At the B3LYP-D4/C-PCM level, the third transition state in the aqueous cleavage of the Zr-O bond of Zr(OSiH3)2(OH)-OSiH3 (a cluster model of a silicate of Zr) by H3PO4 (3 further explicit waters, etchant at 1 mol/L, a path on which the metal first binds the new group; at this point: Zr-O breaks) shows a Zr-O distance (bond to the leaving group) of 2.801 Å and a magnitude of the imaginary frequency of 404 cm-1.